crystal & space group & theory & result \\
\hline
Ti$_2$Fe$_2$Zn & Immm & r2SCAN with spin–orbit coupling & orbital moments (spins along c, Ti) -0.015 μB; orbital moments (spins along c, Fe) 0.043 μB; orbital moments (spins along a, Ti) -0.018 μB; orbital moments (spins along a, Fe) 0.042 μB \\
full-Heusler Ru$_2$CrAl & - & r2SCAN with spin–orbit coupling & orbital moments (spins along a, Cr) 0.005 μB \\
MnGaGe & I4/mmm & r2SCAN with spin–orbit coupling & orbital moments (spins along c, Mn) 0.022 μB; orbital moments (spins along a, Mn) 0.015 μB \\
Fe$_2$NiPdN & P4/mmm & r2SCAN with spin–orbit coupling & orbital moments (spins along a, Pd) 0.050 μB \\